First-principles data

According to r2SCAN meta-GGA, Na at the coincidence interface of Cu(111) with N-terminated TiN(111) (substituting for Cu 0.8 Å from the interface plane, one solute atom per 0.66 nm², matched at 4:3 surface cells, rotated by 30°, TiN strained by -2.4% and -2.4%) (remark: not checked against measurements; an idealized interface, with no sites tried inside the TiN; the two sides sheared, so it depends on the coverage) has a segregation energy from a substitutional site in bulk Cu (negative if bound) of -1.25 eV. According to r2SCAN meta-GGA, Ga segregated at the Σ9 (221)[1-10] symmetric tilt grain boundary in fcc Cu (solute on the most highly compressed Cu site, 0.77 nm² of boundary per solute atom) (remark: this method missed its lab check) has a segregation energy from a substitutional site in bulk Cu (negative if bound) of 0.09 eV. According to r2SCAN meta-GGA, W at the coincidence interface of Cu(111) with N-terminated WC-type TaN(0001) (substituting on the most open Cu site, one solute atom per 0.66 nm², matched at 4:3 surface cells, rotated by 30°, TaN strained by -0.6% and -0.6%) (remark: not checked against measurements; an idealized interface, with no sites tried inside the TaN; the two sides sheared, so it depends on the coverage) has a segregation energy from a substitutional site in bulk Cu (negative if bound) of 0.02 eV.